Simulation summary

[DFT-LDA] Sb2Se3 in Pnma, neutral Sb vacancy (5-fold site), 40-atom cell, Sb-rich (remark: doubtful: it includes the strain energy of another functional's geometry): E_f = 2.8 eV
[GGA-PBE] NiCuAl in Imm2, neutral point defect V(Al), 27-atom cell, from the pure elements (remark: doubtful): E_f = 2.3 eV
[r²SCAN] Si3Ge2Sn in P3m1, neutral point defect Ge(Si) (next to 1 Ge and 3 Sn), 24-atom cell, from the pure elements (remark: doubtful: it includes the strain energy of another functional's geometry): E_f = -0.1 eV
[SevenNet-l3i5 (machine-learned potential)] ordered Na0.5K0.5Cl in R-3m, neutral point defect O(i), 28-atom cell, from the pure elements: E_f = 1.1 eV
[PET-OMat-S+D3(BJ) (machine-learned potential)] demicheleite-(Cl) (BiSCl) in Pnma, neutral Cl interstitial, 24-atom cell, from the pure elements: E_f = 0.7 eV
[r²SCAN] ordered Sn0.25Ge0.75Te in Cm, neutral point defect V(Te) (site 1 of 3), 24-atom cell, from the pure elements (remark: doubtful: it includes the strain energy of another functional's geometry): E_f = 1.5 eV
[PET-OMat-S (machine-learned potential)] ordered Hf0.75Zr0.25N in P4/mmm, neutral point defect V(N) (next to 5 Hf and 1 Zr), 32-atom cell, from the pure elements: E_f = 3.4 eV
[MACE-MPA-0 (machine-learned potential)] ordered In0.6Al0.4As0.6Sb0.4 in Cm, neutral point defect V(Al) (next to 3 As and 1 Sb), 30-atom cell, from the pure elements: E_f = 2.0 eV